Calculated properties

Crystal, Symmetry, Case, Theory, Formation energy per atom [eV atom⁻¹]
FeTe, Cmme, -, r2SCAN+U+rVV10, 0.00
Ta₃C₂, R-3m, no spin, r²SCAN, -0.71
Tl4SnS4, P-421c, -, r2SCAN+rVV10, -0.46
BaBeGeO4, Cm, -, r²SCAN, -2.62